{"compound": "tetragonal Mn3Co(100) surface", "space_group": "I4/mmm", "system": "3.5 Å thick", "method": "DFT-HSE06", "computed electronic band gap [eV]": 0.00}